Simulation summary

r2SCAN run on Ge(001)/Sr interface finished: interfacial energy = -1.69 J/m2
r2SCAN run on InGaAs2(001)/Ga interface finished: interfacial energy = 0.59 J/m2
r2SCAN run on SiGe(001)/TaIr3 interface finished: interfacial energy = 0.28 J/m2
r2SCAN run on GaP(110)/VNi2Ga interface finished: interfacial energy = 0.61 J/m2
r2SCAN run on c-BN(001)/Zr2Ag interface finished: interfacial energy = 2.17 J/m2
r2SCAN run on CdTe(001)/NbSi2 interface finished: interfacial energy = 1.42 J/m2
r2SCAN run on ZnTe(001)/Sn interface finished: interfacial energy = 0.45 J/m2
r2SCAN run on GaAs(110)/InP3 interface finished: interfacial energy = 0.78 J/m2
r2SCAN run on YIr2 on InGaP2(001) finished: interfacial energy = 0.07 J/m2
r2SCAN run on Si(001)/Ti5Te4 interface finished: interfacial energy = 0.92 J/m2
r2SCAN run on ZnO(10-10)/Ni2In3 interface finished: interfacial energy = 1.14 J/m2
r2SCAN run on Si(110)/ZrZn2 interface finished: interfacial energy = 0.23 J/m2
r2SCAN run on InP(001)/ScPd3 interface finished: interfacial energy = 0.27 J/m2
r2SCAN run on C49-TiSi2 on Si(110), with segregated Ge finished: interfacial energy = 1.38 J/m2
r2SCAN run on Er2Pt on GaAs(001) finished: interfacial energy = -1.03 J/m2
r2SCAN run on F-terminated diamond(001)/Hf interface finished: interfacial energy = -2.17 J/m2